Simulation summary

Task: estimate the PBE0-D3(BJ)//ωB97X-D3(BJ) result for the gas-phase dissociative electron attachment e⁻ + H2NCH2CH2NH2 → NH2CH2CH2NH + H⁻ (parent molecule: ethylenediamine) (remark: not checked against measurements).
Answer: thermochemical threshold energy at 0 K 3.46 eV

Q: What does ωB97M-V//ωB97X-D3(BJ) give for e + TaCl(NH<sub>2</sub>) → NH<sub>2</sub> + TaCl+ + 2e (dissociative ionization, gas phase) (remark: not checked against measurements; a ground state's spin is unsure; spin-contaminated)?
A: The thermochemical threshold energy at 0 K is 12.20 eV.

Task: estimate the r²SCAN-D4//ωB97X-D3(BJ) result for the gas-phase ion-pair formation e⁻ + Zn(NMe2)2 → Zn(NMe2)⁺ + NMe2⁻ + e⁻ (remark: not checked against measurements).
Answer: thermochemical threshold energy at 0 K 9.49 eV

Q: What does ωB97M-V//ωB97X-D3(BJ) give for the gas-phase dissociative electron attachment e⁻ + WF4(NH2) → WF4⁻ + NH2 (remark: not checked against measurements)?
A: The thermochemical threshold energy at 0 K is 1.52 eV.

Task: estimate the PBE0-D3(BJ)//ωB97X-D3(BJ) result for dissociative ionization of gaseous HSCH<sub>2</sub>CH<sub>2</sub>SH into HSCHCH<sub>2</sub>SH + H⁺ + 2 e⁻ by electron impact (parent molecule: 1,2-ethanedithiol) (remark: not checked against measurements).
Answer: thermochemical threshold energy at 0 K 17.39 eV

Task: estimate the ωB97M-V//ωB97X-D3(BJ) result for the gas-phase EI fragmentation PHCl + e⁻ → [PCl]⁺ + H + 2e⁻ (remark: not checked against measurements).
Answer: thermochemical threshold energy at 0 K 12.11 eV

Task: estimate the r²SCAN-D4//ωB97X-D3(BJ) result for the gas-phase dissociative ionization e⁻ + c-C5H10 → C5H9⁺ (SMILES [CH]1CCCC1) + H + 2 e⁻ (parent molecule: cyclopentane).
Answer: thermochemical threshold energy at 0 K 10.98 eV

Q: What does r²SCAN-D4//ωB97X-D3(BJ) give for the polar dissociation of an isolated SiCl(OSiH<sub>3</sub>) molecule to Si(OSiH<sub>3</sub>)⁺ and Cl⁻ by electron impact (remark: not checked against measurements)?
A: The thermochemical threshold energy at 0 K is 7.49 eV.

Task: estimate the CCSD(T)//ωB97X-D3(BJ) result for the gas-phase dissociative ionization e⁻ + iPrCp → C5H4 (SMILES [C]1C=CC=C1) + iPr⁺ + 2 e⁻ (parent molecule: isopropylcyclopentadienyl radical) (remark: not checked against measurements).
Answer: thermochemical threshold energy at 0 K 11.79 eV

Q: What does r²SCAN-D4//ωB97X-D3(BJ) give for dissociative electron capture by gaseous GeCl<sub>3</sub>(OAc) to form the GeCl<sub>3</sub>⁻ anion and neutral OAc (remark: not checked against measurements)?
A: The thermochemical threshold energy at 0 K is -0.40 eV.

Q: What does ωB97M-V//ωB97X-D3(BJ) give for the gas-phase dissociative electron attachment e⁻ + InEt2(hmds) → InEt(hmds) + C2H5⁻ (hmds: bis(trimethylsilyl)amido) (remark: not checked against measurements)?
A: The thermochemical threshold energy at 0 K is 2.76 eV.

Task: estimate the r²SCAN-D4//ωB97X-D3(BJ) result for the gas-phase dissociative electron attachment e⁻ + SiMeCl3 → SiCl3 + CH3⁻ (remark: not checked against measurements).
Answer: thermochemical threshold energy at 0 K 3.80 eV